monoclinic ordered In0.125Al0.875N (space group Cm, No. 8), point defect N_{In} by r2SCAN with HSE06 band edges => unpaired electrons (charge +2) 0.00, unpaired electrons (charge +1) 1, unpaired electrons (charge 0) 0.00, unpaired electrons (charge -1) 1, unpaired electrons (charge -2) 0.00
Li3Zn2SbO6 (space group C2/m), Sb vacancy by r2SCAN with HSE06 band edges => transition level above valence band (-4/-5) 2.73 eV, transition level below conduction band (-4/-5) 1.81 eV
(010)-oriented monoclinic LiSr2Fe2N3 surface (space group C2/c, No. 15), outermost layer 2 Sr, subsurface N, from the bulk band edges by r²SCAN => electron affinity 1.16 eV
Ca3Ga4Ge2 (space group C2/m), (201) surface, ending in half a plane of Ca over Ga by r²SCAN => surface energy 1.02 J/m²
SrPd2Bi2 (space group P21/m), (100) surface, ending in Bi over SrPdBi by r2SCAN+rVV10 => outer atoms move out from slab middle (Bi) 0.05 Å
rhombohedral cadmium cyanamide (space group R-3m, No. 166), point defect V_{N} by r2SCAN with HSE06 band edges => unpaired electrons (charge +1) 0.00, unpaired electrons (charge 0) 1
zinc metagermanate ilmenite, point defect Al_{Zn}, in the growth that favours it most by r2SCAN with HSE06 band edges => formation energy with Fermi level at valence band top (charge +1) -2.64 eV, formation energy with Fermi level at valence band top (charge 0) 1.76 eV
monoclinic AgVI4 (space group C2/m, No. 12) by r2SCAN+U+rVV10 => layer net moment 2 μB per formula unit, layer thickness between outermost nuclei 3.35 Å, layer strain when freed -0.2 %, layer spacing in the crystal 6.57 Å, shortest contact between layers 4.12 Å